Computed values

hexagonal Er3 Si5 (P-62m) by r²SCAN+rVV10 → bulk modulus B 89 GPa
tetragonal Mo1 O1 (P42/mmc) by r²SCAN+U → bulk modulus B 118 GPa
MnVO4 (P-1) by r²SCAN+U → bulk modulus B 139 GPa
rhombohedral Bi1 O3 Sc1 (R3c) by r2SCAN → bulk modulus B 84 GPa
tetragonal Co1 Ga8 Ni1 (P4/mmm) by r2SCAN → bulk modulus B 88 GPa
Li6Cd5SnSb4 (I-4) by r²SCAN+rVV10 → bulk modulus B 43 GPa
monoclinic Ir1 S1 Si1 (P21/c) by r²SCAN+rVV10 → bulk modulus B 175 GPa
tetragonal In8 Mg1 Pb2 (I4/mmm) by PBEsol → bulk modulus B 45 GPa
rhombohedral Hf1 Mg1 S3 (R-3) by r2SCAN → bulk modulus B 80 GPa
rhombohedral Mg1 Ni1 O3 (R-3) by r2SCAN → bulk modulus B 187 GPa
Mg4RhCu6Si6 (Im-3m) by PBEsol → bulk modulus B 120 GPa
orthorhombic Cu1 K1 O2 (Pmmm) by r²SCAN+U → bulk modulus B 63 GPa
hexagonal Mg2 S3 Sc1 (P63/mmc) by r²SCAN+rVV10 → bulk modulus B 87 GPa
monoclinic O11 Sr1 Ta2 V2 (Cc) by r2SCAN → bulk modulus B 65 GPa
tetragonal ordered In0.5Al0.5P (P-42c) by r²SCAN+rVV10 → bulk modulus B 81 GPa
rhombohedral Ga12 Ni1 O19 (R-3) by r2SCAN → bulk modulus B 191 GPa
orthorhombic As2 Se1 Sn3 (Immm) by r2SCAN → bulk modulus B 65 GPa
monoclinic Pt5 Te4 (P21/c) by r2SCAN → bulk modulus B 124 GPa
9R-Si (R-3m) by r2SCAN → bulk modulus B 97 GPa; vs experiment: Si (diamond, Fd-3m): bulk modulus = 97.88 GPa
cubic H3 Ni1 Sr1 (Pm-3m) by r2SCAN → bulk modulus B 88 GPa
hexagonal C2 Mo1 Tc2 (P63/mmc) by r2SCAN → bulk modulus B 360 GPa
orthorhombic Si1 Te1 (Cmc21) by r²SCAN+rVV10 → bulk modulus B 28 GPa
rhombohedral Ba1 O3 Se1 (R3m) by r2SCAN → bulk modulus B 37 GPa
tetragonal Ag4 Cd8 La1 (I4/mcm) by PBEsol → bulk modulus B 76 GPa